Simulation summary

| Compound | Symmetry | Case | Method | Remark | Result |
|---|---|---|---|---|---|
| gaseous V(NMe2)4 | - | from the crystal with space group P-1, 4 formula units per primitive cell | r²SCAN on an unrelaxed geometry taken from a crystal | - | energy of the S = 3/2 state relative to the S = 1/2 state 282 kJ/mol |
| non-crystalline Si<sub>3</sub>N<sub>4</sub> with surface concentrations [NH<sub>2</sub>] = 4.3 nm⁻² and [NH] = 4.3 nm⁻² | - | etch step (*N)SiF3 + HF(g) + NH3(g) → *NH + NH3(g) + SiF4(g) (HF breaking the last Si-N back bond, with NH3 as the proton's relay; once the site has reacted with 2 HF; the site also has a dative bond to *NH2), silicon atom with starting bonds of 1.61, 1.61 and 1.63 Å to fluorine and 1.73 and 2.15 Å to nitrogen, losing the 1.73 Å bond, 1.16 nm² simulation cell | r²SCAN+rVV10 | not checked against measurements; its edge-sharing tetrahedra may be unusually reactive; one patch of a glass that a learned potential made; one site of one small amorphous model; the by-product is still bonded; the surface is metastable, as it has a lower form | reaction energy (from the separated reactants to the adsorbed products, before desorption) -1.49 eV; desorption energy of both gaseous products 0.95 eV |
| Al(CH<sub>3</sub>)<sub>3</sub> on CH<sub>3</sub>/Ru(0001) at a precoverage of 5.9 CH<sub>3</sub>/nm² | - | cell cross-section 1.02 nm^2 | r²SCAN+rVV10//rev-vdW-DF2 | the same calculation in rev-vdW-DF2 missed its lab check on clean surfaces; the layer rearranges into a higher form than its reference, and a lower one may exist | adsorption energy (negative if bound) -1.43 eV |
| beta-gallium(III) oxide | C2/m | O-site N, charge +2, spin 1/2, on the O site with 3 Ga at a mean 1.91 Å, about C1 symmetry, nucleus: O with 1 N at 1.35 Å and 1 Ga at 1.96 Å, 1.35 Å from the atom with the most spin | PBEsol on HSE06 geometries | - | isotropic ¹⁷O hyperfine coupling a -14.0 MHz; axial ¹⁷O hyperfine coupling b (A∥ = a + 2b) -44.2 MHz; quadrupole coupling eQVzz/h of ¹⁷O -10.3 MHz; net spin on the atom (in its Voronoi cell) 0.259 electrons |
| gas-phase reaction SiEt → Si + Et | - | - | ωB97M(2)//PBE0-D3(BJ) | - | bond dissociation enthalpy at 298 K 274.7 kJ/mol |
| gas-phase reaction Al(CH3CH(CH2)CH3)2(CH2CHCH2) → Al(CH3CH(CH2)CH3)2 + CH2CHCH2 | - | - | RPBE//PBE0-D3(BJ) | not checked against measurements | reaction enthalpy at 298 K 228.8 kJ/mol |
| Y (single atom) / free-standing pristine 1L 1H-MoS<sub>2</sub> | - | - | r²SCAN+rVV10 | not checked against measurements | barrier to pass through the sheet from where it lands 4.38 eV |
| wurtzite GaN with Sc on 8.33% of the cation sites | - | (0001) film at -2% biaxial strain, one quasi-random Ga44Sc4N48 cell, uniform polarization reversal through the layered hexagonal structure | r²SCAN+rVV10 | - | spontaneous polarization (half the charge switched along c) 139.0 μC/cm²; mean travel of the anions relative to the cations 1.340 Å; effective charge of an anion over its travel -2.91 e |
| the gas-phase reaction B(NEtMe)3 + H2S → B(NEtMe)2(SH) + HNEtMe | - | - | ωB97M-V//PBE0-D3(BJ) | not checked against measurements | reaction enthalpy at 298 K 22.4 kJ/mol; Gibbs energy of reaction at 298 K and 1 bar 10 kJ/mol; Gibbs energy of reaction at 500 K and 1 bar 0.0 kJ/mol; Gibbs energy of reaction at 700 K and 1 bar -10 kJ/mol |
| isolated neutral Mo–Rh atom pair | - | lowest-energy state found, separate α and β spatial orbitals | scalar-relativistic r²SCAN | - | net number of unpaired spins (0.9 Å apart) 3; net number of unpaired spins (1 Å apart) 3; net number of unpaired spins (1.1 Å apart) 3; net number of unpaired spins (1.2 Å apart) 3; net number of unpaired spins (1.3 Å apart) 3; net number of unpaired spins (1.4 Å apart) 3 |
| amorphous In-Ga-Zn oxide (In:Ga:Zn = 1:3:6) | - | 7 In atoms, defect-free, quenched sample 1 | HSE06 on r²SCAN geometries | such values missed their lab check, which had only other elements; a learned potential made the glass | mean size of the quadrupole coupling C_Q of ¹¹⁵In (over all) 193 MHz; mean size of the quadrupole coupling C_Q of ¹¹⁵In (over the 3 bonded to 5 O) 248 MHz; mean size of the quadrupole coupling C_Q of ¹¹⁵In (over the 3 bonded to 6 O) 122 MHz |
| CH<sub>2</sub>C(a) → CH<sub>2</sub>(a) + C(a), NiAl(110), Al/Ni termination | - | - | optB88-vdW//rev-vdW-DF2 | the same calculation in rev-vdW-DF2 missed its lab check | activation barrier from the adsorbed reactant 1.66 eV |
| AlI* + H* → Al* + HI* on the Cu(111) surface | - | - | harmonic transition-state theory on rev-vdW-DF2 | this method missed its lab check on barriers; no saddle, and the path may rise further | log10 of the forward rate constant in s⁻¹ (200 °C, per site at unit coverages) -4.6; log10 of the forward rate constant in s⁻¹ (300 °C, per site at unit coverages) -1.1; log10 of the forward rate constant in s⁻¹ (400 °C, per site at unit coverages) 1.3 |
| the aqueous conversion of [VO2(C2H4NO2)(H2O)] (distorted trigonal bipyramidal, singlet, ligand bound by 1 amine N and 1 carboxyl O) to [VO2(C2H4NO2)(H2O)2] (octahedral, singlet, ligand bound by 1 amine N and 1 carboxyl O) | - | balanced by liquid water; ligand, in any protonation state: glycinate | r²SCAN-D4/SMD//B3LYP-D4 with no outer waters | not checked against measurements | standard Gibbs energy change at 25 °C 11.6 kJ/mol |
| amorphous Ga-Zn-O with Ga:Zn = 2:1 | - | 13 non-hydroxyl O atoms (those within 4 Å of the defect) at interstitial H (charge -1; as a hydroxyl; nearest metals Zn at 2.6 Å, Zn at 2.6 Å, Zn at 2.6 Å, Zn at 2.7 Å and Zn at 2.7 Å) | DFT (r2SCAN) | not checked against measurements; a learned potential made the glass; metals trap two of the electrons, and in HSE06 such forms are almost never as stable as charge +1; includes a lasting rearrangement of the glass; without the cell's charged background, about 0.2 eV higher per unit of positive charge | mean initial-state O 1s binding-energy shift (relative to the same atoms without the defect) -0.04 eV |
| hydrolysis of the Si–N bond in the silicon nitride cluster model Si(NH<sub>2</sub>)F<sub>2</sub>-N(SiH<sub>3</sub>)<sub>2</sub> by water in aqueous solution | - | in neat water with 3 additional explicit waters, associative route | r²SCAN-D4/SMD//B3LYP-D4 | this method missed its lab check; the change with temperature is unreliable; probably overstates the barrier, as another protonated group would leave first; ωB97M-V's Si-N barriers are far below those from measured etch rates | log10 of the Eyring rate per bond in s⁻¹ (80 °C, in pure water) 6.7; log10 of the Eyring rate per bond in s⁻¹ (160 °C, in pure water) 6.3 |
| SiH(NMe2)3 adsorbed on amorphous Al2O3 with 7.2 F per nm² | - | coverage 0.90 per nm², intact | r²SCAN+rVV10 | one small patch, and a learned potential made the glass; the surface is metastable, as it has a lower form | deformation energy of the surface 0.97 eV; deformation energy of the adsorbate 0.71 eV; interaction energy of the deformed adsorbate and surface -3.58 eV; nonlocal dispersion term of the adsorption energy -0.60 eV |
| α-cristobalite SiO2(101) with 4.9 Si-H per nm² | - | etch step (*O)3SiH + HF(g) + H2O(g) → (*O)3SiF + H2(g) + H2O(g) (HF replacing H, with H2O as the proton's relay), supercell cross-section 1.63 nm² | r²SCAN+rVV10 | - | zero-point correction to the activation barrier (from the adsorbed state) -0.06 eV; zero-point correction to the transition-state energy (relative to the separated reactants) 0.11 eV; zero-point correction to the co-adsorption energy of both molecules before reaction 0.17 eV; zero-point correction to the reaction energy (from the separated reactants to the separated products) -0.14 eV |
| surface reaction NH<sub>2</sub>* + O* → NH* + OH* on the Si-terminated CoSi<sub>2</sub>(111) surface | - | - | r²SCAN+rVV10//rev-vdW-DF2 | not checked against measurements | reaction energy (each species adsorbed separately) 0.79 eV |
| gallium arsenide (GaAs) | - | interstitial Na (Na<sub>i</sub>) diffusion, path: the lowest for long-range travel, charge +1 | DFT (r2SCAN) | this method missed its lab check | migration volume (positive if pressure raises the barrier) 5.5 Å³; slope of the migration barrier with tensile biaxial strain in the (001) plane -29 meV/%; slope of the migration barrier with tensile strain under uniaxial stress along [110] (minimum over orientations) -43 meV/%; slope of the migration barrier with tensile strain under uniaxial stress along [110] (maximum over orientations) 15 meV/% |
| bare Rh(111) | - | Al atom (bonded to 3 Cl, and to 3 Rh of the surface) of intact adsorbed AlCl3, coverage 1.01 per nm² | PBEsol ΔSCF on r²SCAN+rVV10 geometries | its lab check passed, but had no case like this; its calibration, in a metal, may not carry over; at best metastable, as a reacted form is lower | core-level Al 2p3/2 binding energy (from the Fermi level, calibrated to one measured line) 73.44 eV |
| S replacing Ru at the coincidence heterointerface of RuAl(110) and the Si-terminated (111) face of 3C-SiC | - | most open Ru site, solute density 1/1.64 nm⁻², coincidence cell 13:20, twist 16.1°, ε(SiC) = 0.8%, -1.3% | DFT (r2SCAN) | not checked against measurements; an idealized interface, with no sites tried inside the SiC; the host has moments that may be an artifact; the solute relaxes over 1 Å off that site | segregation energy from a substitutional site in bulk RuAl (negative if bound) -0.75 eV |
| clean NiSi(010) slab (Miller indices referred to the Pnma cell with b shortest) | - | surface Ni atom (bonded to 5 Si, and to Al of the adsorbate; 0.1 Å below the adsorbate-free surface's top heavy atom) beside intact adsorbed AlEt3, surface coverage 0.89 nm⁻² | PBEsol ΔSCF on r²SCAN+rVV10 geometries | its lab check passed, but had no case like this; the thin slab distorts; the surface is metastable, as it has a lower form; its calibration, in a metal, may not carry over; at best metastable, as a reacted form is lower | core-level Ni 2p3/2 binding energy (from the Fermi level, calibrated to one measured line) 853.13 eV |
| a Si vacancy near the interface of SiO2 on Si(110) | - | 2.9 Å into the Si from interface 1, at a site bonded to 4 Si, Fermi level at the VBM of Si, against Si | DFT (r2SCAN) | one site in one model; not checked against measurements | formation energy (charge 0) 3.63 eV; formation energy (charge -1) 4.11 eV |